Task: estimate the HSE06 ΔSCF on r2SCAN geometries result for an In atom (with a share of the trapped electrons; neighbours O at 2.12, 2.14, 2.39 and 2.43 Å; nearest metal Ga at 2.64 Å; 1.92 Å from the defect) at an O vacancy (charge 0; the missing O was bonded to 1 In, 1 Ga and 2 Zn; nearest metals Ga at 1.5 Å, In at 1.9 Å, Zn at 2.4 Å, Zn at 2.5 Å and Zn at 3.6 Å) in InGaZnO4 (amorphous, low density, 5.24 g/cm³) (remark: not checked against measurements; a learned potential made the glass).
Answer: XPS chemical shift ΔE_b of the In 3d level relative to its mean in the defect-free film 0.01 eV